DFT results

ωB97M-V//r2SCAN+rVV10 run on amorphous HfO2 with 6.7 OH per nm², etch step *Hf + *OH + HCl(g) → *Hf-Cl + H2O(g) (HCl turning OH into H2O), 1.19 nm² cell (remark: not checked against measurements; a barrierless path may exist; a better way to the gas may need less; a higher saddle may lie on the way; a lower path may exist; one patch of a glass that a learned potential made; the saddle covers only a later part of the step) finished: overall barrier including desorption (largest rise from any state to a later one) = 1.19 eV
HSE06-D3(BJ)//r2SCAN+rVV10 with a ωB97M-V cluster correction run on α-cristobalite SiO2(101) with 4.9 Cl per nm², etch step (*O)3SiCl + HF(g) + HF(g) → (*O)2SiClF + *OH + HF(g) (HF breaking the Si-O back bond, with a second HF as the proton's relay), 1.63 nm² cell (remark: r2SCAN+rVV10 missed its lab check on barriers; a better way to the gas may need less) finished: overall energy barrier (largest increase from any state to a subsequent one, including desorption) = 1.14 eV
BEEF-vdW on rescaled rev-vdW-DF2 geometries run on B in-diffusion at Ni/Si-terminated NiSi(010), axes b < a < c, 1.7 B atoms/nm², from its most stable site on the surface to that up to 2.15 Å deep (remark: not checked against measurements) finished: overall classical barrier height (ZPE excluded) = 1.18 eV
BEEF-vdW on rescaled rev-vdW-DF2 geometries run on inward phosphorus diffusion at Mo3Si(110) (Si-terminated), 1.5 P atoms/nm², from its most stable site on the surface to that up to 2.15 Å deep (remark: not checked against measurements; the saddle leads to a state with a displaced host atom) finished: overall classical barrier height (ZPE excluded) = 3.03 eV